First-principles data

Compound	Space group	Method	Result
C10H8CoN14	C2/c	r2SCAN+rVV10	mean Bader atomic volume of cobalt 8.8 Å³; mean Bader atomic volume of carbon 7.8 Å³; mean Bader atomic volume of nitrogen 16.1 Å³; mean Bader atomic volume of hydrogen 4.6 Å³
Co8NiSi4B2	I-42m	r2SCAN	mean Bader atomic volume of cobalt 10.1 Å³; mean Bader atomic volume of nickel 12.6 Å³; mean Bader atomic volume of silicon 10.8 Å³; mean Bader atomic volume of boron 6.9 Å³
Ba<sub>3</sub>Er<sub>4</sub>O<sub>9</sub>	R32	r2SCAN	mean Bader atomic volume of barium 25.2 Å³; mean Bader atomic volume of erbium 12.9 Å³; mean Bader atomic volume of oxygen 15.3 Å³
Hf4InC2Bi	P-6m2	r2SCAN	mean Bader atomic volume of hafnium 14.1 Å³; mean Bader atomic volume of indium 28.3 Å³; mean Bader atomic volume of carbon 14.6 Å³; mean Bader atomic volume of bismuth 28.7 Å³
K<sub>2</sub>MgHgI<sub>6</sub>	P1	r2SCAN+rVV10	mean Bader atomic volume of potassium 23.4 Å³; mean Bader atomic volume of magnesium 7.2 Å³; mean Bader atomic volume of mercury 26.2 Å³; mean Bader atomic volume of iodine 55.1 Å³
ZrTi5Fe6	Cmmm	r2SCAN	mean Bader atomic volume of zirconium 12.7 Å³; mean Bader atomic volume of titanium 9.6 Å³; mean Bader atomic volume of iron 16.3 Å³
CdZnSe<sub>2</sub>	P3m1	r2SCAN+rVV10	mean Bader atomic volume of cadmium 21.3 Å³; mean Bader atomic volume of zinc 15.2 Å³; mean Bader atomic volume of selenium 32.4 Å³
Ti<sub>5</sub>Mn<sub>4</sub>Pd	P4/mmm	r2SCAN	mean Bader atomic volume of titanium 10.3 Å³; mean Bader atomic volume of manganese 16.8 Å³; mean Bader atomic volume of palladium 20.1 Å³
La<sub>2</sub>MnPd<sub>9</sub>	P4/mmm	r2SCAN	mean Bader atomic volume of lanthanum 17.9 Å³; mean Bader atomic volume of manganese 11.4 Å³; mean Bader atomic volume of palladium 17.9 Å³
CaPb2P2	P63/mmc	r2SCAN+rVV10	mean Bader atomic volume of calcium 13.8 Å³; mean Bader atomic volume of lead 37.2 Å³; mean Bader atomic volume of phosphorus 29.8 Å³
HgSe<sub>2</sub>·2NH<sub>3</sub>	P-1	r2SCAN+rVV10	mean Bader atomic volume of mercury 25.1 Å³; mean Bader atomic volume of nitrogen 17.1 Å³; mean Bader atomic volume of hydrogen 4.1 Å³; mean Bader atomic volume of selenium 30.5 Å³
K<sub>2</sub>CuMnBr<sub>6</sub>	I4/m	r2SCAN+U+rVV10	mean Bader atomic volume of potassium 22.2 Å³; mean Bader atomic volume of copper 12.2 Å³; mean Bader atomic volume of manganese 11.8 Å³; mean Bader atomic volume of bromine 34.9 Å³
Mg<sub>2</sub>Pt<sub>9</sub>Zn	P4/mmm	r2SCAN	mean Bader atomic volume of magnesium 4.9 Å³; mean Bader atomic volume of platinum 17.9 Å³; mean Bader atomic volume of zinc 9.7 Å³
TlPb2InBr6	R3	r2SCAN+rVV10	mean Bader atomic volume of thallium 35.6 Å³; mean Bader atomic volume of lead 26.2 Å³; mean Bader atomic volume of indium 35.4 Å³; mean Bader atomic volume of bromine 40.4 Å³
CsKMo<sub>3</sub>O<sub>10</sub>	P-1	r2SCAN	mean Bader atomic volume of cesium 36.1 Å³; mean Bader atomic volume of potassium 20.5 Å³; mean Bader atomic volume of molybdenum 9.5 Å³; mean Bader atomic volume of oxygen 16.7 Å³
FeCo<sub>7</sub>	Cmmm	r2SCAN	mean Bader atomic volume of iron 10.6 Å³; mean Bader atomic volume of cobalt 11.0 Å³
C16H16ClNO2S2	Pc	r2SCAN+rVV10	mean Bader atomic volume of carbon 8.9 Å³; mean Bader atomic volume of hydrogen 6.3 Å³; mean Bader atomic volume of oxygen 16.1 Å³; mean Bader atomic volume of nitrogen 10.5 Å³; mean Bader atomic volume of sulfur 27.3 Å³; mean Bader atomic volume of chlorine 29.7 Å³
Ba<sub>8</sub>AsP<sub>3</sub>I<sub>4</sub>	R-3m	r2SCAN+rVV10	mean Bader atomic volume of barium 30.3 Å³; mean Bader atomic volume of arsenic 47.2 Å³; mean Bader atomic volume of phosphorus 44.8 Å³; mean Bader atomic volume of iodine 55.1 Å³
Ta<sub>7</sub>Nb<sub>3</sub>	P2<sub>1</sub>/m	r2SCAN	mean Bader atomic volume of tantalum 18.4 Å³; mean Bader atomic volume of niobium 17.1 Å³
Hf2IrSi2	Immm	r2SCAN	mean Bader atomic volume of hafnium 13.9 Å³; mean Bader atomic volume of iridium 23.2 Å³; mean Bader atomic volume of silicon 15.1 Å³
ZnHf6N3	P21/m	r2SCAN	mean Bader atomic volume of zinc 22.6 Å³; mean Bader atomic volume of hafnium 15.7 Å³; mean Bader atomic volume of nitrogen 11.8 Å³
Bi<sub>17</sub>W<sub>3</sub>O<sub>34</sub>	P1	r2SCAN+U	mean Bader atomic volume of bismuth 20.6 Å³; mean Bader atomic volume of tungsten 9.7 Å³; mean Bader atomic volume of oxygen 14.5 Å³
KNaHgBr<sub>4</sub>	P2<sub>1</sub>/m	r2SCAN+rVV10	mean Bader atomic volume of potassium 22.2 Å³; mean Bader atomic volume of sodium 10.6 Å³; mean Bader atomic volume of mercury 24.7 Å³; mean Bader atomic volume of bromine 41.2 Å³
Ca<sub>4</sub>ZnGa<sub>2</sub>	R-3m	r2SCAN	mean Bader atomic volume of calcium 16.9 Å³; mean Bader atomic volume of zinc 29.8 Å³; mean Bader atomic volume of gallium 48.4 Å³
HgAsP	Cm	r2SCAN+rVV10	mean Bader atomic volume of mercury 25.1 Å³; mean Bader atomic volume of arsenic 21.9 Å³; mean Bader atomic volume of phosphorus 21.4 Å³
gold(I) phosphide (Au<sub>3</sub>P)	Pmmn	r2SCAN	mean Bader atomic volume of gold 19.5 Å³; mean Bader atomic volume of phosphorus 15.4 Å³
C<sub>26</sub>H<sub>34</sub>Br<sub>4</sub>Ru<sub>2</sub>	P-1	r2SCAN+rVV10	mean Bader atomic volume of ruthenium 14.8 Å³; mean Bader atomic volume of carbon 9.8 Å³; mean Bader atomic volume of hydrogen 6.7 Å³; mean Bader atomic volume of bromine 36.3 Å³
Ba<sub>2</sub>AgAlS<sub>4</sub>	P2<sub>1</sub>/c	r2SCAN+rVV10	mean Bader atomic volume of silver 21.5 Å³; mean Bader atomic volume of barium 26.2 Å³; mean Bader atomic volume of aluminum 5.2 Å³; mean Bader atomic volume of sulfur 30.9 Å³
Ti<sub>8</sub>PdZn<sub>3</sub>	P4/mmm	r2SCAN	mean Bader atomic volume of titanium 13.4 Å³; mean Bader atomic volume of palladium 21.5 Å³; mean Bader atomic volume of zinc 19.5 Å³
La<sub>6</sub>Pt<sub>13</sub>Al<sub>4</sub>	Im-3m	r2SCAN	mean Bader atomic volume of lanthanum 19.8 Å³; mean Bader atomic volume of platinum 24.0 Å³; mean Bader atomic volume of aluminum 7.7 Å³
BaAu<sub>4</sub>Si	Cmcm	r2SCAN	mean Bader atomic volume of barium 24.1 Å³; mean Bader atomic volume of gold 24.4 Å³; mean Bader atomic volume of silicon 14.4 Å³
KGeON	Pca2<sub>1</sub>	r2SCAN	mean Bader atomic volume of potassium 19.1 Å³; mean Bader atomic volume of germanium 8.6 Å³; mean Bader atomic volume of oxygen 17.9 Å³; mean Bader atomic volume of nitrogen 15.0 Å³